DFT results

MgVI4 (R-3m), +1.2% uniaxial strain along [11-20] by PBE0 -> net moment 0.50 μB per atom
In3GaP2Sb2 (R3m), ε_biax = +1.2% in the (0001) plane by r2SCAN (remark: without LO-TO splitting) -> top optical phonon 338 cm⁻¹
Hg2ZnSeTe2 (Imm2), at 6 GPa by PET-OMat-S (machine-learned potential) (remark: without LO-TO splitting) -> top optical phonon 210 cm⁻¹
Cs2Rb2AuI2Cl (P2/m) by SevenNet-l3i5+D3(BJ) (machine-learned potential) -> bulk modulus 12 GPa
ZrRh2Ga (I4/mmm) by LAK -> density of states within about 0.2 eV of the Fermi level 0.273 states/eV per atom, mean Fermi velocity 6.884 10⁵ m/s
YTi2Al6 (P6/mmm) by HSE06 -> energy of formation -0.33 eV per atom
MgZrN2 (R-3m), -2% biaxial strain in the (0001) plane by PBEsol on HSE06 bands+SOC -> electron mobility at 300 K (mean over directions) 321.7 cm²/(V s), electron mobility at 300 K (in the strained plane, on average) 332.8 cm²/(V s), electron mobility at 300 K (normal to the strained plane) 299.4 cm²/(V s), hole mobility at 300 K (mean over directions) 119.4 cm²/(V s), hole mobility at 300 K (in the strained plane, on average) 153.4 cm²/(V s), hole mobility at 300 K (normal to the strained plane) 51.37 cm²/(V s)
Co4Ni2Al3In3 (I4/mmm) by LDA -> computed band gap 0.00 eV
Cd2PbZnSe4 (I-42m) by PET-OMAD-S+D3(BJ) (machine-learned potential) -> energy of formation -0.41 eV per atom
BeSiSb2 (I-42d) by HISS+SOC -> mean electron mass 0.31 electron masses
MgZn4Se4Te (Cm) by HSE06 -> volume 24.9 Å³ per atom
NbMoSe3Te (P3m1) by r²SCAN+D3(BJ) -> lowest optical phonon at the zone centre (negative if imaginary) 23.45 cm⁻¹
Ba6SnS8 (Fm-3m) by PBEsol -> volume 32.4 Å³ per atom
Pb3SnO6 (R-3) by M11 -> computed smallest direct gap 7.251 eV
In3AlP2As2 (Cmm2) by PBEsol -> energy of formation -0.27 eV per atom
ZnC2N2S2 (C2/m) by MVS (remark: doubtful) -> hole mass (harmonic mean over directions) 1.025 m_e